Calculated properties

Within HSE06@PBE, Mg2ZnO3 (Immm) is found to have a computed direct gap E_g,dir of 5.274 eV.